Calculated properties

Compound & Symmetry & Method & Remark & Result \\
\hline
hafnium disulfide (HfS2) & R-3m, rhombohedral & rVV10 & - & directionally averaged hole effective mass (harmonic mean) 0.752 m_e \\
LaBiO3 & P21/c & TASK & doubtful & directionally averaged hole effective mass (harmonic mean) 2.572 m_e \\
Na6AsPS8 & Pm, monoclinic & DFT-r2SCAN & doubtful & directionally averaged hole effective mass (harmonic mean) 4.702 m_e \\
LiAgHgSnS3Te & P1, triclinic & SG4 & doubtful & directionally averaged hole effective mass (harmonic mean) 0.237 m_e \\
MgAs2O6 & P-31m, trigonal & SCAN+rVV10 & doubtful & directionally averaged hole effective mass (harmonic mean) 3.179 m_e \\
Cd2Zn3S3Se2 & Imm2 & DFT-r2SCAN & - & directionally averaged hole effective mass (harmonic mean) 0.380 m_e \\
TiPtO4 (titanium platinum oxide) & I41md, tetragonal & BEEF-vdW & - & directionally averaged hole effective mass (harmonic mean) 1.482 m_e \\
RbAg3Se2 (rubidium silver selenide) & P-3m1, trigonal & SG4 & - & directionally averaged hole effective mass (harmonic mean) 0.522 m_e; G_Hill 7.41 GPa; Hill Young's modulus EH 18.12 GPa; C11 34.16 GPa; C12 12.01 GPa; C13 7.68 GPa \\